Hf2S3Se3Sn in P3m1, -1.5% (0001) biaxial strain by B3LYP+SOC => theoretical Eg (direct) 1.967 eV
delafossite CuGaO2, -0.8% [0001] uniaxial strain by DFT-PBEsol => lowest optical-branch frequency at the BZ center (negative for an imaginary mode) 130.6 1/cm, average electronic part of the relative permittivity 5.903, orientationally averaged refractive index in the long-wavelength limit 2.429, birefringence (ne − no) -0.299